First-principles data

crystal & space group & functional & mean atoms-in-molecules (AIM) charge on Tl [e] & mean atoms-in-molecules (AIM) charge on Pa [e] & mean atoms-in-molecules (AIM) charge on Pu [e] & mean atoms-in-molecules (AIM) charge on Te [e] \\
\hline
PaPu₂Te₆Tl₃ & C2/m & r2SCAN+rVV10 & 0.49 & 1.86 & 1.50 & -1.05 \\